At the DFT (PBEsol) level, Si self-diffusion along the Σ9 (221)[1-10] symmetric tilt grain boundary in diamond-cubic Si (with charge 0) (remark: not checked against measurements) shows a diffusion activation energy along [1-10], including any defect formation of 2.62 eV and a diffusion activation energy along [11-4], including any defect formation of 3.49 eV.

According to DFT (r2SCAN), an O atom (bonded to 1 In, 1 Ga and 2 Zn; 2.88 Å from the defect) at an O vacancy (charge +2; the missing O was bonded to 2 In and 2 Zn; nearest metals In at 2.3 Å, In at 2.6 Å, Zn at 2.7 Å, Zn at 3.0 Å and Zn at 3.1 Å) in amorphous oxide with a metal composition of In:Ga:Zn = 2:1:3 (remark: such values missed their lab check; a learned potential made the glass) has a C_Q (e²qQ/h) of ¹⁷O of -2.64 MHz and an electric field gradient asymmetry parameter of 0.68.

According to HSE06 ΔSCF on r²SCAN+rVV10 geometries, a Si atom (in C4H13N2Si; bonded to H and 2 N, and to O of the surface) of the adsorbed product of the step O-H* + SiH(NMe2)3 → O-SiH(NMe2)2* + HNMe2 on hydroxylated m-ZrO2(-111) slab with 4.5 bridge-bonded OH per nm² of surface (areal coverage of 0.75 per square nanometer) (remark: not checked against measurements; the product may have lower forms) has a Si 2p3/2 CLS vs. Si bonded to H and 3 N in gas-phase SiH(NMe2)3 of -0.12 eV.

According to DFT (r2SCAN), Sn on Ga's site next to a vacancy of Ga in zinc-blende GaAs (space group F-43m) (net spin 1 μB at charge -1 and 0 μB at charge -2) (remark: depends on the cell's size) has a mass-weighted structural difference ΔQ = (Σ mi ΔR_i²)^½ between charge states -1 and -2 of 2.14 amu^½ Å and a maximum atomic displacement between charge states -1 and -2 of 0.12 Å.